crystal & space group & functional & crystal density [g/cm^3] & avg. NN distance r_NN [Å] & lattice parameter along the a axis [Å] & lattice parameter c [Å] & ⟨d_NN⟩ (Cr site, 3-fold coordination) [Å] \\
\hline
trigonal Sn₂Cr₄CN & P-3m1, trigonal & DFT (PBEsol) & 7.886 & 2.181 & 3.046 & 12.35 & 1.978 \\